- orthorhombic Sc₂ZrN₂ (Immm): r2SCAN+rVV10 formation energy -1.8 eV/atom